orthorhombic Ca1 Ga2 O4 (Pna2_1, no. 33) was studied in r2SCAN, where its electron effective mass along c equals 0.36 m_0, its electron effective mass along [100] equals 0.37 m_0 and its electron m* (∥ b) equals 0.40 m_0.